S at the Σ5 (210)[001] symmetric tilt grain boundary in fcc Cu, most stable site, one solute atom per 0.86 nm² by r2SCAN => shortest S-Cu distance from the solute 2.22 Å, Bader charge of the S solute -0.81 e, Voronoi volume of the S solute 11.8 Å³
gaseous PtHF5 by ωB97X-D3(BJ) (remark: a species has a lower, rearranged form) => dipole moment 2.25 D